crystal & space group & case & functional & remark & result \\
\hline
CrMn5Fe2 & I4/mmm & neutral Fe-on-Mn antisite (Fe_Mn) (next to 4 Fe and 8 Mn), 32 atoms/cell & GGA-PBEsol & doubtful & N(E) within ~0.4 eV of EF 1.196 states/eV per atom; near-EF spin polarization 0.89 %; net spin magnetic moment per cell 29.74 Bohr magnetons; highest spin magnetic moment among all atomic sites 1.944 Bohr magnetons \\
LaZrGe & I4/mmm & - & HISS & - & N(E) within ~0.4 eV of EF 1.000 states/eV per atom \\
Ir3Rh3Pt2Al8 & Fmm2 & - & DFT-LDA & - & N(E) within ~0.4 eV of EF 0.277 states/eV per atom \\
TiZr4In & P2/m & - & GGA-PBEsol & - & N(E) within ~0.4 eV of EF 1.266 states/eV per atom; Voigt–Reuss–Hill shear modulus 36.69 GPa; Young's modulus (Voigt–Reuss–Hill average) 98.36 GPa; Poisson's ratio (Voigt–Reuss–Hill average) 0.340; longitudinal wave speed cL in a polycrystal 4.667 km/s; polycrystalline shear wave velocity 2.296 km/s \\
Nb2Pt3S8Se2 & P-3m1 & Bi-for-Se substitution (Bi_Se), substitution level 1/6 & optB88-vdW & - & N(E) within ~0.4 eV of EF 0.354 states/eV per atom \\
Zr6Sn2O & P4/mnc & neutral Sn-on-Zr antisite (14-fold site), 36-atom cell & BEEF-vdW & - & N(E) within ~0.4 eV of EF 0.750 states/eV per atom \\
PtAu2 & I4/mmm & Ni-for-Pt substitution (Ni_Pt), substitution level 1/9 & BLYP & - & N(E) within ~0.4 eV of EF 0.548 states/eV per atom \\
Ag9Cu9Al16In2 & Cm & intermediate pair & HSE & - & N(E) within ~0.4 eV of EF 0.249 states/eV per atom \\
Zr3NbC2N2 & R-3m & Ta-for-Nb substitution (Ta_Nb), substitution level 1/4 & r²SCAN & - & N(E) within ~0.4 eV of EF 0.298 states/eV per atom \\
Ir2PtNiAl4 & P4mm & neutral Ni-on-Ir antisite (Ni_Ir) (8-fold site), 32 atoms/cell & HSE & - & N(E) within ~0.4 eV of EF 0.217 states/eV per atom \\
CaAuBi2 & P4/nmm & neutral Bi-on-Au antisite (Bi_Au), 32 atoms/cell & r²SCAN & - & N(E) within ~0.4 eV of EF 0.497 states/eV per atom \\
Sc3Ni2Ga & P4/mmm & Co-for-Ni substitution (Co_Ni), substitution level 1/8 & DFT-LDA & - & N(E) within ~0.4 eV of EF 0.693 states/eV per atom \\
Ba2CuO3 & Immm & N-for-O substitution (N_O) (next to 1 Cu), 16.7% N substitution & HSE & - & N(E) within ~0.4 eV of EF 0.187 states/eV per atom \\
Zr3Ir4 & R-3 & Pt-for-Ir substitution (Pt_Ir) (14-fold site), substitution level 1/16 & BEEF-vdW & - & N(E) within ~0.4 eV of EF 0.614 states/eV per atom \\
LaYAuSi3 & Fmmm & Cu substituting for Au, 1 in 4 & GGA-PBEsol & - & N(E) within ~0.4 eV of EF 0.350 states/eV per atom \\
HfTiZr2Ni2Si6 & Cm & - & HLE17 & - & N(E) within ~0.4 eV of EF 0.603 states/eV per atom \\
LaPdAg2In4 & R-3m & neutral Ag-on-Pd antisite (Ag_Pd), 32 atoms/cell & r2SCAN+D3(BJ)-ATM & - & N(E) within ~0.4 eV of EF 0.379 states/eV per atom \\
Nb2SSe3 & P-6m2 & neutral S vacancy, 36-atom cell & r²SCAN & - & N(E) within ~0.4 eV of EF 0.629 states/eV per atom \\
Mg2Pd8Zn & Cmmm & In substituting for Mg, 1 in 6 & GGA-PBEsol & - & N(E) within ~0.4 eV of EF 0.733 states/eV per atom \\
Ge3Si3C4 & Imm2 & Ga-for-Ge substitution (Ga_Ge) (site 1 of 3), substitution level 1/15 & GGA-PBEsol & doubtful: it relaxed to a cell whose proportions differ from the given one's by over 8% & N(E) within ~0.4 eV of EF 0.127 states/eV per atom \\
Sr2Pd4InAs3 & C222 & Pt-for-Pd substitution (Pt_Pd) (site 1 of 3), substitution level 1/12 & MVS & - & N(E) within ~0.4 eV of EF 0.511 states/eV per atom \\
Zr6InBi & Pm-3 & - & optB88-vdW & - & N(E) within ~0.4 eV of EF 1.285 states/eV per atom \\
Ba8Sr6Ir & R-3 & - & HSE12s & - & N(E) within ~0.4 eV of EF 1.106 states/eV per atom \\
Ti6Rh7Al16 & Fm-3m & neutral Mg interstitial, 29-atom cell & GGA-PBEsol & - & N(E) within ~0.4 eV of EF 0.505 states/eV per atom \\